Simulation summary

Task: estimate the GGA-PBE result for CaB2 (P6/mmm).
Answer: density 2.80 g/cm³, cohesive energy 4.94 eV/atom and states at Fermi level 0.32 per eV per atom

Task: estimate the r²SCAN result for TaV2H2 (P-6m2).
Answer: density 9.47 g/cm³, energy above competing phases 70 meV/atom, cohesive energy 4.54 eV/atom and states at Fermi level 0.55 per eV per atom

Q: What does r²SCAN give for Ca2Lu2O5 (C2/m)?
A: The density is 6.44 g/cm³, the energy above competing phases is 54 meV/atom and the cohesive energy is 6.52 eV/atom.

Experiment gives NaBeSb (P63/mmc) a density of 3.71 g/cm³ (Ni2In type, directly measured density).
Q: What does r2SCAN+rVV10 give for NaBeSb (P63/mmc)?
A: The density is 3.74 g/cm³, the energy above competing phases is 5 meV/atom and the cohesive energy is 2.89 eV/atom.

Task: estimate the GGA-PBE result for SmZn4 (C2/m).
Answer: density 7.56 g/cm³, energy above competing phases 26 meV/atom and states at Fermi level 0.39 per eV per atom

Q: What does r²SCAN give for Zn4TlAs3 (Amm2)?
A: The density is 6.43 g/cm³, the energy above competing phases is 26 meV/atom and the cohesive energy is 2.24 eV/atom.

Q: What does r²SCAN give for LaEu2P2 (P-3m1)?
A: The density is 5.28 g/cm³, the energy above competing phases is 40 meV/atom, the cohesive energy is 4.38 eV/atom and the states at Fermi level is 0.69 per eV per atom.

Task: estimate the r²SCAN result for Ti3Ru3Ge2P (P-62m).
Answer: density 7.96 g/cm³, cohesive energy 5.72 eV/atom and states at Fermi level 0.709 per eV per atom

Q: What does r2SCAN+rVV10 give for Tl3PdBr5 (Immm)?
A: The density is 6.38 g/cm³ and the cohesive energy is 2.82 eV/atom.

Task: estimate the GGA-PBE result for LuNi2Si2 (I4/mmm).
Answer: density 7.93 g/cm³, energy above competing phases -66 meV/atom, cohesive energy 5.38 eV/atom and states at Fermi level 0.63 per eV per atom

Q: What does r2SCAN+rVV10 give for RbSm2Ag3Se5 (Cmcm)?
A: The density is 6.42 g/cm³ and the energy above competing phases is -16 meV/atom.

Task: estimate the r²SCAN result for CaLu2UN4 (I4/mmm).
Answer: density 10.24 g/cm³, cohesive energy 6.19 eV/atom and states at Fermi level 0.37 per eV per atom

Q: What does r²SCAN give for Ra3N2(CN2)2 (C2/m)?
A: The density is 5.68 g/cm³, the energy above competing phases is 0 meV/atom and the cohesive energy is 5.16 eV/atom.

Task: estimate the GGA-PBE result for BaLaScO4 (Aem2).
Answer: density 5.80 g/cm³, energy above competing phases 27 meV/atom and cohesive energy 6.48 eV/atom

Q: What does GGA-PBE give for EuIr2Si2 (I4/mmm)?
A: The density is 11.41 g/cm³, the energy above competing phases is -119 meV/atom, the cohesive energy is 6.12 eV/atom and the states at Fermi level is 0.59 per eV per atom.

Q: What does r2SCAN+rVV10 give for HgAu2GeTe4 (I222)?
A: The density is 8.22 g/cm³ and the cohesive energy is 2.86 eV/atom.